DFT results

formula & theory & shortest Ti-Ti distance [Å] \\
\hline
[1$\bar{2}$10] symmetric tilt grain boundary with boundary plane (10$\bar{1}$6) in hcp Ti & DFT (r2SCAN) & 2.61 \\